Simulation summary

Compound & System & Functional & Remark & Result \\
\hline
clean Si(001)-2×1, strained by +1.5% in its plane & neutral C atom on Si's site, 2.44 nm² cell & rev-vdW-DF2//r2SCAN+rVV10 & r2SCAN+rVV10 missed its lab check & segregation energy from the ninth atomic layer to the second atomic layer (negative if favourable) -0.37 eV \\
clean arsenic-terminated silicon (001) surface, 2×1 & neutral Ga atom on Si's site, 2.36 nm² cell & r2SCAN+rVV10 & this method missed its lab check & segregation energy from the ninth atomic layer to the second atomic layer (negative if favourable) -0.46 eV; segregation energy from the ninth atomic layer to the third atomic layer (between the dimer rows) (negative if favourable) -0.24 eV; segregation energy from the ninth atomic layer to the fourth atomic layer (between the dimer rows) (negative if favourable) -0.12 eV; segregation energy from the ninth atomic layer to the fourth atomic layer (under a dimer row) (negative if favourable) 0.14 eV; segregation energy from the ninth atomic layer to the sixth atomic layer (negative if favourable) -0.01 eV \\